Computed values

r²SCAN run on w-AlN, nitrogen self-interstitial adjacent to a boron atom occupying an aluminum lattice site, charge +2, Cs symmetry, atom: the defect's B, with 3 N as neighbours finished: on-site force constant (stiffest axis, with all other atoms held) = 42.4 eV/Å², on-site force constant (middle axis, with all other atoms held) = 36.5 eV/Å², on-site force constant (softest axis, with all other atoms held) = 16.7 eV/Å²